DFT results

## BaYO₆I (P312)
DFT-r2SCAN results
C13: 45.59 GPa
C33: 80.33 GPa
C44: 30.95 GPa
νH: 0.319
aggregate compressional wave velocity VP: 4.988 km/s
speed of sound (shear waves, polycrystal): 2.572 km/s

## Sc₃P₂Bi (P6₃/mmc)
MACE-MPA-0 (machine-learned potential) results
formation energy from the elements: -1.25 eV/atom